Calculated properties

homogeneous gas reaction in which TaHI4 and AlH3 swap ligands to yield TaH2I3 and AlH2I | ωB97X-D3(BJ) | Ta-H distance (new bond, first product): 1.74 Å | Mayer bond index for the Ta-H bond formed in the first product: 0.97 | Hirshfeld atomic charge of tantalum in product 1: 0.38 e | newly formed Al–I bond distance in product 2: 2.45 Å | Al–I Mayer bond order in the second product (new bond): 1.20 | q_Hirshfeld(Al) in product 2: 0.46 e